DFT (LDA) run on CuSnO₂ in P4mm, two-dimensional (2D) nanosheet, 1 layer thick finished: cleaving energy = 0.24 J m-2
DFT-PBEsol run on NbAl₁₂ in Im3̄ finished: calculated bandgap = 0.00 eV
r2SCAN+rVV10 run on Ge₂InSbTe₅ in P3m1, I_Te (site 3 of 5), 1 in every 20 substituted finished: substitutional energy = -0.13 eV
PET-MAD-S 1.6 (machine-learned potential) run on sudburyite (PdSb) in P63/mmc, (10-10) surface, 3.5 Å film finished: specific surface energy = 0.71 J m-2
DFT-r2SCAN run on 3R-silver gallium oxide, N_O, 1 in every 14 substituted finished: lattice parameter a = 3.000 Å, unit cell dimension c = 18.52 Å, average of the 4 shortest interatomic distances from the doping site = 1.982 Å, change in average atomic volume = -0.026 %
HSEsol run on B2NP in R3m finished: calculated bandgap = 1.07 eV
PBE+D3(BJ) run on NaBaBi(101̄0) surface in P6̄2m, thickness t = 22.3 Å finished: calculated bandgap = 0.33 eV
DFT-r2SCAN run on lautite (CuAsS), Zn_Cu, with 25% zinc finished: DOS near E_F (about ±0.4 eV) = 0.102 states/eV per atom
LDA (VWN) run on CdI2-type ferrous chloride, two-dimensional (2D) nanosheet, 1 layer thick finished: DOS near E_F (about ±0.2 eV) = 0.829 states/eV per atom, spin polarization near E_F = -100 %, largest single-site spin moment (m_max) = 3.493 μB
MACE-MPA-0+D3(BJ) (machine-learned potential) run on ScSbSe₂Te in R3m finished: arithmetic mean of the Voigt and Reuss shear moduli = 20.75 GPa, Young's modulus (Voigt–Reuss–Hill average) = 51.64 GPa, elastic constant C11 = 70.29 GPa, elastic constant C12 = 15.46 GPa, elastic constant C13 = 16.46 GPa, elastic constant C33 = 65.87 GPa
DFT (LDA) run on MgZr₂TiBi₂(100) surface in Immm, thickness t = 8.3 Å finished: work function Φ = 3.76 eV
DFT (LDA) run on Al₂Cu(110) surface in Immm, thickness t = 11.3 Å finished: DOS near E_F (about ±0.2 eV) = 0.362 states/eV per atom